Computed values

| Formula | Space group | Case | Theory | Remark | Result |
|---|---|---|---|---|---|
| orthorhombic disilicon dinitride oxide | Cmc21 | substitutional Al on the Si site paired with substitutional B on the Si site, charge -1, spin 1/2, about C1 symmetry, nucleus: N with 3 Si at 1.72 to 1.74 Å, 2.85 Å from the atom with the most spin | PBEsol on HSE06 geometries | - | isotropic ¹⁴N hyperfine coupling a 3.70 MHz; axial ¹⁴N hyperfine coupling b (A∥ = a + 2b) 2.09 MHz; quadrupole coupling eQVzz/h of ¹⁴N -1.95 MHz; net spin on the atom (in its Voronoi cell) 0.040 electrons |
| β-trisilicon tetranitride | P63/m | substitutional B on the Si site paired with substitutional Mg on the Si site, charge -2, spin 1/2, about Cs symmetry, nucleus: N with 1 B at 1.60 Å and 2 Si at 1.72 to 1.73 Å, 2.52 Å from the atom with the most spin, mean of 2 alike | PBEsol on HSE06 geometries | - | isotropic ¹⁴N hyperfine coupling a 5.97 MHz; axial ¹⁴N hyperfine coupling b (A∥ = a + 2b) 2.69 MHz; quadrupole coupling eQVzz/h of ¹⁴N -2.27 MHz; net spin on the atom (in its Voronoi cell) 0.049 electrons |
| wurtzite aluminium nitride | P63mc | substitutional Mg on the Al site paired with substitutional Ti on the Al site, charge -1, spin 1/2, about Cs symmetry, nucleus: N with 3 Al at 1.87 Å and 1 Ti at 2.09 Å, 2.09 Å from the atom with the most spin | r2SCAN on HSE06 geometries | in a test radical the isotropic part was over 25% off the all-electron value | isotropic ¹⁴N hyperfine coupling a -1.48 MHz; axial ¹⁴N hyperfine coupling b (A∥ = a + 2b) 1.20 MHz |
| BN | F-43m | vacancy of B next to interstitial H, charge 0, spin 1, about C3v symmetry, nucleus: N with 4 B at 1.56 to 1.58 Å, 2.46 Å from the atom with the most spin, mean of 6 alike | DD-PBE0 on HSE06 geometries | - | isotropic ¹⁴N hyperfine coupling a 2.97 MHz; axial ¹⁴N hyperfine coupling b (A∥ = a + 2b) 1.24 MHz; quadrupole coupling eQVzz/h of ¹⁴N 0.22 MHz; net spin on the atom (in its Voronoi cell) 0.038 electrons |
| wurtzite GaN | P63mc | Mn on Ga's site next to interstitial N, charge 0, spin 5/2, about C1 symmetry, nucleus: N with 1 N at 1.30 Å, 1 Ga at 1.85 Å and 1 Mn at 1.89 Å, part of the defect, 1.89 Å from the atom with the most spin | HSE06 hybrid DFT | a state with opposed spins is lower; not HSE06's ground state | isotropic ¹⁴N hyperfine coupling a 3.83 MHz; axial ¹⁴N hyperfine coupling b (A∥ = a + 2b) 7.22 MHz; quadrupole coupling eQVzz/h of ¹⁴N -1.70 MHz; field-gradient asymmetry η 0.65; net spin on the atom (in its Voronoi cell) 0.515 electrons; net s spin on the atom (in its PAW sphere) 0.012 electrons |
| A-type lanthanum sesquioxide | - | substitutional N on the O site paired with substitutional Si on the La site, charge -1, spin 1/2, on the O site with 4 La at a mean 2.39 Å, about C1 symmetry, nucleus: N with 1 Si at 1.70 Å and 3 La at 2.50 to 2.58 Å, part of the defect, 4.24 Å from the atom with the most spin | PBEsol on HSE06 geometries | this charge is never the stable one; the cell is far too small for this state | isotropic ¹⁴N hyperfine coupling a 0.49 MHz; axial ¹⁴N hyperfine coupling b (A∥ = a + 2b) 0.05 MHz; quadrupole coupling eQVzz/h of ¹⁴N 0.72 MHz; net spin on the atom (in its Voronoi cell) 0.001 electrons |
| 4H-carborundum | - | substitutional Cl on the C site paired with a N interstitial, 4H polytype, charge -1, spin 1/2, on the hexagonal site of C, about Cs symmetry, nucleus: N with 3 Si at 1.77 to 1.85 Å, part of the defect, 4.09 Å from the atom with the most spin | DD-PBE0 on HSE06 geometries | - | isotropic ¹⁴N hyperfine coupling a 1.16 MHz; axial ¹⁴N hyperfine coupling b (A∥ = a + 2b) 0.30 MHz; quadrupole coupling eQVzz/h of ¹⁴N -2.08 MHz; net spin on the atom (in its Voronoi cell) 0.005 electrons |
| hafnium zirconate | Pc | substitutional N on the O site paired with substitutional Ta on the Hf site, polar orthorhombic phase, Hf and Zr in alternate (001) planes, charge -1, spin 1/2, on the O site with 2 Hf and 2 Zr at a mean 2.19 Å, about C1 symmetry, nucleus: N with 1 Ta at 2.03 Å, 2 Zr at 2.09 to 2.19 Å and 1 Hf at 2.21 Å, part of the defect, 2.03 Å from the atom with the most spin | r2SCAN on HSE06 geometries | in a test radical the isotropic part was over 25% off the all-electron value | isotropic ¹⁴N hyperfine coupling a -1.13 MHz; axial ¹⁴N hyperfine coupling b (A∥ = a + 2b) 0.95 MHz |